Task: estimate the r2SCAN meta-GGA result for a (100) slab of HfTi2Ga2 (#127) (film thickness 7.2 Å).
Answer: density of states within about 0.2 eV of the Fermi level 1.120 states/eV per atom

Q: What does r2SCAN meta-GGA give for the (110) surface of Cs2AgIrCl6 (Fm-3m) (10.7 Å film)?
A: The computed band gap is 0.48 eV.